When Ca2Zn2SiGa in P-6m2 is calculated with GGA-PBEsol, the stiffness matrix element C33 is 54.82 GPa, the stiffness matrix element C44 is 43.46 GPa, the ħω_p (directional average) is 4.139 eV, the in-plane Drude plasma frequency is 3.836 eV, the Drude plasma frequency for light polarized along c is 4.686 eV and the orientation-averaged ρλ product is 16.21 10⁻¹⁶ Ω m². We ran GGA-PBEsol on Ba2MgTe2I2 in I4/mmm and found that its bulk modulus B0 is 28 GPa. When ZnCN2 in I-42d (-1.5% [110] uniaxial strain) is calculated with r²SCAN, the calculated lowest direct band-gap energy E_dir is 4.264 eV. When Cs2Au2HfSe3S in P1 is calculated with GGA-PBEsol (remark: doubtful), the static relative permittivity is 10. We ran GGA-PBEsol on TaNb2Mn in Immm and found that its transverse elastic wave velocity in the polycrystal is 2.533 km/s and its elastic-constant Debye temperature TD is 338.4 K. When CuCdGaS3 in Cm is calculated with GGA-PBEsol (remark: doubtful: the gap is so narrow that the bands may be inverted), the effective mass of electrons is 0.08 m₀. We ran DFT-LDA on Ti2SnAsTe2 in P-4m2 and found that its average DOS within approximately ±0.4 eV of the Fermi level is 0.626 states/eV per atom. We ran r²SCAN+rVV10 on Zr2S2SeTe in P3m1 and found that its min. optical phonon freq. at Γ (imag. as negative) is 25.06 1/cm.